Calculated properties

r²SCAN run on tetragonal Rb2CuFe(CN)6 in I4/mmm finished: electron mass m* in the basal (ab) plane = 2.8 m₀
r²SCAN run on Mn2PdCuN in P4/mmm finished: magnetic moment per atom = 0.00 μ_B/atom
r²SCAN run on Hf2ZrCo2Si3 in Cmcm finished: intraband plasma frequency = 2.79 eV, RMS Fermi velocity = 2.96 ×10⁵ m/s, ρλ = 20.7 ×10⁻¹⁶ Ω m², minimum unscreened plasma frequency = 2.18 eV, largest principal value of ω_p = 3.17 eV, ρλ product along the best axis = 16.8 ×10⁻¹⁶ Ω m²
r2SCAN+rVV10 shifted to the HSE06 gap run on CdBr2·2H2O in C2/m finished: refractive index at 589 nm for light polarized along b = 1.70, n (λ = 589 nm, E at 41° to c) = 1.78, real part of the refractive index at 589 nm with the electric field 48° off the a axis = 1.85
r²SCAN run on orthorhombic Au2Sb in Cmcm finished: color coordinate L* = 92, CIELAB red-green coordinate a* = 0.00, b* value = 2, CIELAB chroma C* = 2
r²SCAN run on trigonal RbScW2O8 (rubidium scandium double tungstate) in P-3m1 finished: 2p-projected electron count per O site in the occupied bands = 4.8, occupied O 2p band centre relative to the VBM = -1.79 eV
r²SCAN run on rhombohedral NiPd2Pt2 in R-3m finished: 3d-projected electron count per Ni site in the occupied bands = 8.6, band center ε_3d − E_F of occupied Ni states = -2.40 eV, 4d-projected electron count per Pd site in the occupied bands = 9.3, band center ε_4d − E_F of occupied Pd states = -2.51 eV, 5d-projected electron count per Pt site in the occupied bands = 9.0, band center ε_5d − E_F of occupied Pt states = -3.54 eV
r²SCAN run on tetragonal Nb2CrSi2 in P4/mbm finished: imaginary part of the interband dielectric function at 3 eV = 17, imaginary part of the interband dielectric function at 5 eV = 11
r2SCAN+U shifted to the HSE06 gap run on triclinic SrZnCr(PO4)2 in P-1 finished: zero-frequency electronic refractive index = 1.72, optical dielectric constant = 2.97, refractive index n (λ = 589 nm) = 1.74, zero-frequency electronic birefringence Δn(0) = 0.028, birefringence Δn at 589 nm = 0.030, Abbe value = 54
r²SCAN run on tetragonal SnP (tin monophosphide) in P4/mmm finished: tin 5s density of states at the Fermi energy per eV per tin atom = 0.065, tin 5p density of states at the Fermi energy per eV per tin atom = 0.15, phosphorus 3p density of states at the Fermi energy per eV per phosphorus atom = 0.24
r²SCAN run on monoclinic Nb6CS2 in P2_1/c finished: V_zz(C) = 0.64 ×10²¹ V/m², (V_xx − V_yy)/V_zz at the C site = 0.28, V_zz(S) = 2.17 ×10²¹ V/m², (V_xx − V_yy)/V_zz at the S site = 0.16, S quadrupolar coupling constant C_Q (absolute value) = 3.65 MHz, maximum sulfur nuclear quadrupole resonance (NQR) frequency = 1.83 MHz
HSE run on monoclinic Cs2Pt(SeO3)2 in C2/m finished: calculated direct band gap = 3.40 eV, calculated electronic band gap E_g with SOC included = 3.28 eV, calculated direct gap E_g,dir with spin-orbit coupling included = 3.30 eV
r²SCAN run on trigonal Hf3AuCN in P-3m1 finished: V_zz(C) = 0.28 ×10²¹ V/m², (V_xx − V_yy)/V_zz at the C site = 0.00, V_zz(N) = -0.60 ×10²¹ V/m², (V_xx − V_yy)/V_zz at the N site = 0.00, N quadrupolar coupling constant C_Q (absolute value) = 0.294 MHz, maximum nitrogen nuclear quadrupole resonance (NQR) frequency = 0.221 MHz
r²SCAN run on rhombohedral Y2Co3Ni in R-3m finished: imaginary part of the interband dielectric function at 0.5 eV = 47, imaginary part of the interband dielectric function at 0.75 eV = 53, imaginary part of the interband dielectric function at 1 eV = 53, imaginary part of the interband dielectric function at 1.25 eV = 43, imaginary part of the interband dielectric function at 1.5 eV = 32, imaginary part of the interband dielectric function at 2 eV = 20
r2SCAN+rVV10 run on orthorhombic TaPdTe5 in Cmcm finished: 4d-projected electron count per Pd site in the occupied bands = 9.2, band center ε_4d − E_F of occupied Pd states = -3.73 eV, 5d-projected electron count per Ta site in the occupied bands = 4.0, band center ε_5d − E_F of occupied Ta states = -2.85 eV, 5s-projected electron count per Te site in the occupied bands = 1.9, band center ε_5s − E_F of occupied Te states = -11.43 eV
r2SCAN+rVV10 run on trigonal Fr2PaCl6 in P-3m1 finished: distance between the nearest protactinium and chlorine atoms = 2.65 Å, distance between the nearest francium and chlorine atoms = 3.68 Å